DFT results

[GGA-PBE] L12 TaCo3 (Pm-3m): density of states within about 0.2 eV of the Fermi level = 0.975 states/eV per atom, mean Fermi velocity = 2.529 10⁵ m/s, shear modulus (Hill average) = 141.1 GPa, Young's modulus (Hill average) = 355.7 GPa, elastic constant C11 = 381.8 GPa, elastic constant C12 = 180.8 GPa
[PBE+D3(BJ)+U] magnesium tin oxide MgSnO2 (Pmm2), at the lattice parameters of CdSnO2: computed band gap = 1.6 eV